At the DFT (PBEsol) level, Mn2PtIn (F-43m) shows a formation energy of -0.10 eV/atom.
According to r2SCAN+rVV10, ordered HfPtS1.5Se2.5 (Pm) has a formation energy of -1.05 eV/atom.
At the r2SCAN+D3(BJ) level, ordered Ga0.25Al0.75P0.5Sb0.5 (Amm2) shows a formation energy of -0.37 eV/atom.
At the HSE06 hybrid DFT level, ScInTeS5 (P1) (remark: doubtful: it includes the strain energy of another functional's geometry) shows a formation energy of -0.71 eV/atom.
At the DFT (PBEsol) level, the Ba-Na-Y compound BaNa4Y4 (I4/mmm) shows a formation energy of 0.37 eV/atom.
According to DFT (PBEsol), Ga6Se3S2 (R-3m) has a formation energy of -0.37 eV/atom.
At the r2SCAN meta-GGA level, MgIr2S6 (magnesium iridium sulfide) (Cmmm) shows a formation energy of -0.37 eV/atom.
At the PET-OMat-S (machine-learned potential) level, the Ir-Co compound Ir2Co5 (R-3m) shows a formation energy of 0.07 eV/atom.
At the DFT (PBEsol) level, Hf2VTiO8 (hafnium vanadium titanium oxide) (C222) shows a formation energy of -3.16 eV/atom.
According to r2SCAN meta-GGA, ZnPbH6 (zinc lead hydride) (R-3m) has a formation energy of 0.60 eV/atom.
According to r2SCAN meta-GGA, Rh3Ag2In (P4/mmm) has a formation energy of 0.10 eV/atom.
At the HSE06 hybrid DFT level, CrSBr (C2/m) (remark: doubtful: it includes the strain energy of another functional's geometry) shows a formation energy of -1.07 eV/atom.